Simulation summary

Within DFT (r2SCAN), Au1 Pd8 Sb2 (space group C2/m) is found to have an electrons per atom (filled shells, Pd 4d) of 9.4, a band centre from the Fermi level (filled shells, Pd 4d) of -2.73 eV, an electrons per atom (filled shells, Au 5d) of 9.7, a band centre from the Fermi level (filled shells, Au 5d) of -3.98 eV, an electrons per atom (filled shells, Sb 5s) of 1.6 and a band centre from the Fermi level (filled shells, Sb 5s) of -10.21 eV.

C26H24Cl2FeN8O10S2 (space group P-1) was studied in r²SCAN+rVV10, where its computed band gap equals 1.23 eV.

Ni12 Sn3 Ti1 (space group P4/mmm) was studied in DFT (r2SCAN), where its mean Bader basin volume (Ti) equals 8.9 Å³, its mean Bader basin volume (Ni) equals 11.9 Å³ and its mean Bader basin volume (Sn) equals 14.7 Å³.

Within DFT (r2SCAN), Al2 Nb1 Pd3 (space group P4/mmm) is found to have a states at the Fermi level per eV per atom of its element (Nb 4d) of 1.50, a states at the Fermi level per eV per atom of its element (Pd 4d) of 0.32 and a states at the Fermi level per eV per atom of its element (Al 3p) of 0.35.

Ca3 Ga1 Ge3 (space group Imm2) was studied in DFT (r2SCAN) (remark: metallic, and in good metals electrons carry most of the heat), where its bulk over shear modulus equals 1.43, its longitudinal sound speed equals 5.02 km/s, its transverse sound speed equals 3.02 km/s, its mean sound speed equals 3.34 km/s, its Debye temperature equals 346 K and its minimum lattice thermal conductivity equals 0.74 W/(m K).

BaBiO2F (space group P21/m) was studied in DFT (r2SCAN), where its bulk modulus equals 34 GPa.

Al1 Au4 Y2 Zn3 (space group P-4m2) was studied in DFT (r2SCAN), where its absorption of a small sphere in water (400 to 700 nm) equals 29 μm²/μm³ and its absorption of a small sphere in water (700 to 1350 nm) equals 3.4 μm²/μm³.

Within hybrid DFT (HSE06), K2AtBr5 (space group P-1) is found to have a computed band gap of 2.47 eV.

Nd1 Pt2 (space group Fd-3m) was studied in DFT (r2SCAN), where its plasma frequency equals 3.36 eV, its rms Fermi velocity equals 5.62 ×10⁵ m/s and its resistivity times mean free path equals 25.0 ×10⁻¹⁶ Ω m².

Within DFT (r2SCAN), dizirconium carbide (Zr2C) (space group R-3m) is found to have a reflectance (450 nm) of 34 %, a reflectance (550 nm) of 43 %, a reflectance (633 nm) of 45 % and a reflectance (650 nm) of 46 %.

Within DFT (r2SCAN), La2MgPd2 (space group P4/mbm) is found to have a reflectance (450 nm) of 45 %, a reflectance (550 nm) of 50 %, a reflectance (633 nm) of 55 % and a reflectance (650 nm) of 58 %.

C5H5BrN2 (space group P21/c) was studied in r²SCAN + spin-orbit coupling, where its valence spin splitting equals 0.00 meV, its valence spin splitting coefficient α equals 0.00 eV Å, its conduction spin splitting equals 0.00 meV and its conduction spin splitting coefficient α equals 0.00 eV Å.

Nb6FePt (space group Pm-3) was studied in DFT (r2SCAN), where its log moment slope with log volume equals 1.41 and its hydrostatic bulk modulus equals 196 GPa.

Ga1 Ni2 Ti2 (space group P4/mbm) was studied in DFT (r2SCAN), where its quadrupole coupling size (Ni) equals 17.9 MHz, its highest NQR line (Ni) equals 9.16 MHz, its field gradient Vzz (Ga) equals 6.88 ×10²¹ V/m², its field gradient's asymmetry (Ga) equals 0.00, its quadrupole coupling size (Ga) equals 28.4 MHz and its highest NQR line (Ga) equals 14.2 MHz.

Within DFT (r2SCAN), O6 Pd1 Rh1 Te1 (space group P-31c) is found to have a mean Bader charge (Pd) of 1.33 e, a mean Bader charge (Rh) of 1.52 e, a mean Bader charge (Te) of 3.31 e and a mean Bader charge (O) of -1.03 e.

Within DFT (r2SCAN), Pd2 Ti4 Zn5 (space group P2/m) is found to have an elastic constant (C44) of 24.4 GPa, an elastic constant (C55) of 61.2 GPa, an elastic constant (C66) of 11.2 GPa, an elastic constant (C15) of -2.3 GPa, an elastic constant (C25) of 0.8 GPa and an elastic constant (C35) of -1.6 GPa.